First-principles data

HISS+SOC run on orthorhombic HfZr5GaSb2 (space group Amm2), (001) plane strained biaxially by -1% finished: density of states within about 0.2 eV of the Fermi energy = 0.267 states/eV per atom
HSE06 hybrid DFT run on KAg3CdC6N6 (space group P312) finished: calculated smallest valence-to-conduction band gap at the same k-point = 3.966 eV
DFT (PBEsol) run on rhombohedral Au2PSe (space group R-3m) finished: density of states within about 0.2 eV of the Fermi energy = 0.466 states/eV per atom, average electron speed at the Fermi level = 8.104 10⁵ m/s
DFT (PBEsol) run on rhombohedral GdInS2 (space group R-3m) finished: VRH shear modulus G = 25.88 GPa, modulus of elasticity (Hill average) = 65.45 GPa, elastic stiffness c11 = 80.88 GPa, elastic stiffness c12 = 22.11 GPa, elastic stiffness c13 = 31.15 GPa, elastic stiffness c33 = 88.31 GPa
r2SCAN+rVV10 run on monoclinic ZrTeS4 (space group P2/m) (remark: doubtful: it includes the strain energy of another functional's geometry) finished: heat of formation = -0.92 eV/atom
r2SCAN meta-GGA run on hexagonal AuCuFe2O4 (space group P-6m2), (0001) plane strained biaxially by +2.4% finished: perpendicular strain ε_⊥ along the (0001) normal = -1.275 %
r2SCAN meta-GGA run on orthorhombic Ag2Zn5Al (space group Pbam) finished: V/N = 15.1 Å³/atom
r2SCAN meta-GGA run on HgAl2O4 (space group P-42m) finished: heat of formation = -2.35 eV/atom
r2SCAN+SOC run on orthorhombic ZrW2C2 (space group Immm) finished: heat of formation = -0.34 eV/atom
r2SCAN meta-GGA run on trigonal NaLiZrF6 (space group P312), keeping the NaLiTiF6 lattice finished: average nearest-neighbor distance = 1.990 Å, mean distance d_avg of the 6 nearest atoms from the Zr site = 2.009 Å
r2SCAN meta-GGA run on tetragonal HfTiNbPb (space group P4mm) finished: elastic stiffness c13 = 86.46 GPa, elastic stiffness c33 = 172.6 GPa, elastic stiffness c44 = 67.02 GPa, Poisson's ratio (Hill) = 0.308, polycrystalline longitudinal elastic wave velocity v_l = 4.189 km/s, shear sound speed (polycrystalline) = 2.206 km/s
r2SCAN meta-GGA run on tetragonal Ag4WO5 (space group I4/m), (001) plane strained biaxially by +2% finished: V/N = 14.3 Å³/atom
DFT-LDA run on Mn2Ge (space group P63/mmc), spins alternating (11-20) planes finished: density of states within about 0.4 eV of the Fermi energy = 0.908 states/eV per atom, maximum local spin moment = 2.670 μB
mBEEF run on Pr2Ti2O5S2 (space group I4/mmm) (remark: doubtful: so small a gap may close between the k-points) finished: calculated band-gap energy = 0.08 eV
SCAN run on Lu3TlC (space group Pm-3m) finished: calculated band-gap energy = 0.00 eV
DFT (PBEsol) run on orthorhombic MgHg2Zn3Se6 (space group Pmm2) finished: V/N = 25.1 Å³/atom
WC run on tetragonal TaRhAu (space group I4mm) finished: density of states within about 0.2 eV of the Fermi energy = 0.591 states/eV per atom, average electron speed at the Fermi level = 3.553 10⁵ m/s
MACE-MPA-0 (machine-learned potential) run on orthorhombic Co3Pd (space group Imm2) finished: VRH shear modulus G = 85.81 GPa, modulus of elasticity (Hill average) = 223.3 GPa, Poisson's ratio (Hill) = 0.301, polycrystalline longitudinal elastic wave velocity v_l = 5.587 km/s, shear sound speed (polycrystalline) = 2.981 km/s, θ_D^el = 431.0 K
DFT-LDA run on tetragonal Sc5CoGa4 (space group P4/mmm), (001) plane strained biaxially by -2% finished: magnetization M = 0.04 μB per atom
HISS run on triclinic C14H10N4O4 (space group P-1) finished: calculated band-gap energy = 4.91 eV
SevenNet-l3i5 (machine-learned potential) run on tetragonal ZrNb4Co (space group P4/mmm) finished: bulk modulus = 142 GPa
HSE06 hybrid DFT run on monoclinic ordered In0.75Al0.25As (space group P2/m), keeping the In3AlSb4 lattice finished: calculated band-gap energy = 0.00 eV
r2SCAN meta-GGA run on monoclinic ordered Sc4SiNSe1.5S0.5 (space group C2/m) finished: density of states within about 0.4 eV of the Fermi energy = 0.306 states/eV per atom
optPBE-vdW run on monoclinic Ti6C3N2 (space group C2/m), (010) plane strained biaxially by -3%, remaining dimensions unchanged finished: density of states within about 0.4 eV of the Fermi energy = 0.353 states/eV per atom, strain-induced change in total energy = 35.23 meV/atom, average in-plane stress (tensile positive) = -18.20 GPa